With DFT-r2SCAN, we obtain for triclinic Ti7TcO8(SO4)8 (P1, triclinic) a mass density of 2.99 g/cm^3, a formation energy with respect to competing phases of -1 meV per atom and an energy of cohesion of 5.27 eV per atom.

With r2SCAN+rVV10, we obtain for Sr2GeSe4 (P21/m) a mass density of 4.76 g/cm^3, a formation energy with respect to competing phases of 13 meV per atom and an energy of cohesion of 4.18 eV per atom. In the lab, Sr2GeSe4 (orthorhombic, Ama2) shows a density of 4.66 g/cm³ (calculated from lattice parameters).

Calculations on orthorhombic Ti3Bi (Cmcm, orthorhombic) with DFT-r2SCAN yield a mass density of 7.78 g/cm^3, a formation energy with respect to competing phases of 38 meV per atom, an energy of cohesion of 4.24 eV per atom and a DOS at EF of 0.89 per eV per atom.

Calculations on tetragonal Ir2GaB2 (I4/mmm, tetragonal) with DFT-r2SCAN yield a mass density of 13.83 g/cm^3, an energy of cohesion of 6.21 eV per atom and a DOS at EF of 0.344 per eV per atom.

Calculations on monoclinic AgHgSe (C2/m, monoclinic) with DFT-r2SCAN yield a mass density of 8.30 g/cm^3, a formation energy with respect to competing phases of 17 meV per atom and an energy of cohesion of 2.11 eV per atom.

Calculations on monoclinic silver metaniobate (C2/m, monoclinic) with DFT-r2SCAN yield a mass density of 5.14 g/cm^3, a formation energy with respect to competing phases of 37 meV per atom and an energy of cohesion of 5.62 eV per atom. When AgNbO3 (phase not stated) is measured, the density is 6.8 g/cm³ (theoretical (X-ray) density).

Calculations on tetragonal La3Zn2 (P4/mbm, tetragonal) with DFT-r2SCAN yield a mass density of 6.23 g/cm^3, a formation energy with respect to competing phases of 74 meV per atom, an energy of cohesion of 3.15 eV per atom and a DOS at EF of 1.31 per eV per atom.

With r2SCAN+rVV10, we obtain for triclinic Hg8Cd3FeTe12 (P1, triclinic) a mass density of 7.17 g/cm^3, a formation energy with respect to competing phases of 21 meV per atom and an energy of cohesion of 2.09 eV per atom.

Calculations on hexagonal titanium monosulphide (P-6m2, hexagonal) with r2SCAN+rVV10 yield a mass density of 4.51 g/cm^3, a formation energy with respect to competing phases of -149 meV per atom, an energy of cohesion of 5.69 eV per atom and a DOS at EF of 0.14 per eV per atom. Experimentally, TiS (rhombohedral, high temperature form) has a density of 4.5 g/cm³.

Calculations on rhombohedral BaEuO2 (R-3m, rhombohedral) with DFT-r2SCAN yield a mass density of 7.29 g/cm^3, a formation energy with respect to competing phases of 22 meV per atom, an energy of cohesion of 5.35 eV per atom and a DOS at EF of 0.67 per eV per atom.

With DFT-r2SCAN, we obtain for monoclinic Ba2Ti6O13 (C2/m, monoclinic) a mass density of 4.79 g/cm^3, a formation energy with respect to competing phases of -9 meV per atom and an energy of cohesion of 6.65 eV per atom.

Calculations on orthorhombic Ho4Ge3Si (Pmm2, orthorhombic) with DFT-r2SCAN yield a mass density of 8.58 g/cm^3, a formation energy with respect to competing phases of 5 meV per atom and a DOS at EF of 0.42 per eV per atom.

Calculations on tetragonal Cd4BeS5 (I-4, tetragonal) with DFT-r2SCAN yield a mass density of 4.54 g/cm^3, a formation energy with respect to competing phases of 25 meV per atom and an energy of cohesion of 3.14 eV per atom.

With r2SCAN+rVV10, we obtain for In3GaP4 (P-43m) a mass density of 4.65 g/cm^3, a formation energy with respect to competing phases of 18 meV per atom and an energy of cohesion of 3.52 eV per atom.

Calculations on triclinic Ag4Cu8Sb4SiTe16 (P1, triclinic) (no spin) with r2SCAN+rVV10 yield a mass density of 6.41 g/cm^3, an energy of cohesion of 3.09 eV per atom and a DOS at EF of 0.361 per eV per atom.

Calculations on half-Heusler NbRuSb (F-43m, cubic) with DFT-r2SCAN yield a mass density of 8.97 g/cm^3, a formation energy with respect to competing phases of -215 meV per atom and an energy of cohesion of 5.62 eV per atom.

With DFT-HSE06, we obtain for Ca8Al8O19 (Cm) a mass density of 3.45 g/cm^3 and a formation energy with respect to competing phases of 53 meV per atom.

Calculations on wolframite-type manganese(II) molybdate with r2SCAN+U yield a mass density of 5.20 g/cm^3 and a formation energy with respect to competing phases of -78 meV per atom. In experiments on MnMoO4 (monoclinic, C2/m), the density is 4.05 g/cm³ (298 K).

With r2SCAN+rVV10, we obtain for rock-salt columbium carbide a mass density of 7.78 g/cm^3, a formation energy with respect to competing phases of -5 meV per atom, an energy of cohesion of 7.91 eV per atom and a DOS at EF of 0.35 per eV per atom. When it is measured, the density is 7.7 g/cm³ and the cohesive energy is 384 kcal/mol.

Calculations on orthorhombic Cs2AgVS4 (Fddd, orthorhombic) with DFT-r2SCAN yield a mass density of 3.63 g/cm^3, a formation energy with respect to competing phases of -44 meV per atom and an energy of cohesion of 3.75 eV per atom.

With r2SCAN+rVV10, we obtain for TiBe2 (P6/mmm) a mass density of 3.22 g/cm^3, a formation energy with respect to competing phases of 88 meV per atom, an energy of cohesion of 4.39 eV per atom and a DOS at EF of 0.58 per eV per atom. Measurements on TiBe2 (Fd-3m) find a density of 3.23 g/cm³.

Calculations on β-gallium mononitride with r2SCAN+rVV10 yield a mass density of 6.15 g/cm^3, a formation energy with respect to competing phases of 7 meV per atom and an energy of cohesion of 4.62 eV per atom. Experimentally, it has a density of 6.095 g/cm³ (zincblende). Experimentally, GaN (P63mc) has a cohesive energy of 4.56 eV per atom.

With DFT-r2SCAN, we obtain for rhombohedral La5Zr3N8 (R-3m, rhombohedral) a mass density of 7.21 g/cm^3, a formation energy with respect to competing phases of 55 meV per atom, an energy of cohesion of 6.34 eV per atom and a DOS at EF of 0.26 per eV per atom.

Calculations on tetragonal FeIr4 (I4/m, tetragonal) with r2SCAN+rVV10 yield a mass density of 19.94 g/cm^3, a formation energy with respect to competing phases of 4 meV per atom, an energy of cohesion of 7.13 eV per atom and a DOS at EF of 0.73 per eV per atom.

With DFT-r2SCAN, we obtain for L12 Pt3Sn (Pm-3m, cubic) a mass density of 17.91 g/cm^3, a formation energy with respect to competing phases of -48 meV per atom, an energy of cohesion of 5.44 eV per atom and a DOS at EF of 0.30 per eV per atom.

With r2SCAN+rVV10, we obtain for orthorhombic LaSnBi (Cmcm, orthorhombic) a mass density of 8.31 g/cm^3, a formation energy with respect to competing phases of 5 meV per atom, an energy of cohesion of 4.28 eV per atom and a DOS at EF of 0.34 per eV per atom.

Calculations on Pd12Au6Sn (R-3) with DFT-r2SCAN yield a mass density of 14.15 g/cm^3, a formation energy with respect to competing phases of 3 meV per atom, an energy of cohesion of 4.03 eV per atom and a DOS at EF of 0.57 per eV per atom.

With DFT-r2SCAN, we obtain for Ca4Ti3SnSi4O20 (P-1) a mass density of 3.79 g/cm^3, a formation energy with respect to competing phases of 1 meV per atom and an energy of cohesion of 6.34 eV per atom.

Calculations on rhombohedral Mg2ScSbO6 (R3, rhombohedral) with DFT-r2SCAN yield a mass density of 4.71 g/cm^3, a formation energy with respect to competing phases of -4 meV per atom and an energy of cohesion of 5.45 eV per atom.

Calculations on tetragonal HfZr2Si2 (P4/mbm, tetragonal) with r2SCAN+rVV10 yield a mass density of 7.55 g/cm^3, a formation energy with respect to competing phases of -9 meV per atom, an energy of cohesion of 6.59 eV per atom and a DOS at EF of 0.73 per eV per atom.

Calculations on orthorhombic CaGa2Te4 (Cccm, orthorhombic) with r2SCAN+rVV10 yield a mass density of 5.26 g/cm^3, a formation energy with respect to competing phases of 22 meV per atom and an energy of cohesion of 3.42 eV per atom.

Calculations on iridarsenite (iridium diarsenide) (P2_1/c, monoclinic) with DFT-r2SCAN yield a mass density of 10.73 g/cm^3, a formation energy with respect to competing phases of -115 meV per atom and an energy of cohesion of 4.84 eV per atom. As measured, it has a density of 10.86 g/cm³ (300 K).